Computed values

hexagonal Sr$_{6}$GaN$_{5}$ (space group P6$_{3}$/mcm, no. 193) by r2SCAN => mean linear thermal expansion (100 K) 7.5 ppm/K, mean linear thermal expansion (200 K) 10.9 ppm/K, mean linear thermal expansion (300 K) 12.1 ppm/K, mean linear thermal expansion (400 K) 12.7 ppm/K, mean linear thermal expansion (500 K) 13.0 ppm/K, mean linear thermal expansion (700 K) 13.2 ppm/K